DFT results

We ran r²SCAN+rVV10 on BaAu$_2$Bi$_2$ (I4/mmm, #139) and found that its colour CIELAB (L*) is 73, its colour CIELAB (a*) is 8, its colour CIELAB (b*) is 3 and its colour CIELAB (C*) is 8. We ran r²SCAN on LaPd$_2$SnBi (P4/nmm, #129) and found that its colour CIELAB (L*) is 74, its colour CIELAB (a*) is 1, its colour CIELAB (b*) is 7 and its colour CIELAB (C*) is 7. We ran r²SCAN on SrAu$_8$Zn$_4$ (I4/mmm, #139) and found that its colour CIELAB (L*) is 91, its colour CIELAB (a*) is -1, its colour CIELAB (b*) is 4 and its colour CIELAB (C*) is 4. When MgScSe2 (R-3m) is calculated with r²SCAN, the colour CIELAB (L*) is 43, the colour CIELAB (a*) is 0.00, the colour CIELAB (b*) is -12 and the colour CIELAB (C*) is 12.